Task: estimate the rev-vdW-DF2 result for N$_2$O* dissociation to NO* and N* on the Ir(111) surface at a Cp precoverage of 1.9 nm⁻² (periodic surface cell of 1.61 square nanometres) (remark: this method missed its lab check on clean surfaces' barriers; the layer rearranges into a lower form than its reference; the layer has a lower arrangement that the search missed; the barrier may be too high, as the path starts above the reactants' lowest state; counts from the reactant's rearranged layer; the top may be too high, as its layer is in a higher form than the reactant's).
Answer: activation barrier from the adsorbed reactant 0.68 eV

Task: estimate the transition-state theory on rev-vdW-DF2//r2SCAN+rVV10 result for the reaction Me* + H* → CH4 (ligand's removal by adsorbed hydrogen; following CH4 → Me* + H*) on bare Al(111) (1.10 nm² cell) (remark: not checked against measurements).
Answer: log10 of the rate constant of crossing the barrier in s⁻¹ (100 °C) -0.2, log10 of the rate constant of crossing the barrier in s⁻¹ (200 °C) 2.6, log10 of the rate constant of crossing the barrier in s⁻¹ (300 °C) 4.4 and log10 of the rate constant of crossing the barrier in s⁻¹ (400 °C) 5.7

Q: What does rev-vdW-DF2 give for the reaction SiH4* + Cl* → SiH3* + HCl* on Si-terminated tetragonal MoSi2(112) precovered with 4.8 Cl per nm² (1.24 nm² cell) (remark: the surface itself rearranges; the layer rearranges into a higher form than its reference, and a lower one may exist)?
A: The Si-H distance in the transition state (breaking bond) is 1.81 Å, the H-Cl distance in the transition state (forming bond) is 1.68 Å, the magnitude of the transition state's imaginary frequency (rigid slab) is 798 cm-1, the net Bader charge on the adsorbate in the transition state is -0.27 e and the zero-point correction to the forward barrier is -0.10 eV.

Q: What does LAK on r2SCAN geometries give for an In atom (bonded to 6 O; to 5 O without the defect; 2.95 Å from the defect) at interstitial H (charge -1; as a hydroxyl; nearest metals Zn at 2.4 Å, In at 2.6 Å, In at 2.7 Å, In at 3.0 Å and In at 3.3 Å) in a-In–Ga–Zn–O with cation ratio In:Ga:Zn = 4:1:1 (remark: such values missed their lab check, which had only other elements; a learned potential made the glass; metals trap two of the electrons, and in HSE06 such forms are almost never as stable as charge +1; includes a lasting rearrangement of the glass)?
A: The quadrupole coupling C_Q of ¹¹⁵In is 279 MHz.